Computed values

* GeSb2Te4, sheet, +0.75% biaxial strain in its plane: PBEsol (remark: doubtful: the gap is so narrow that the bands may be inverted) mean electron effective mass 0.09 electron masses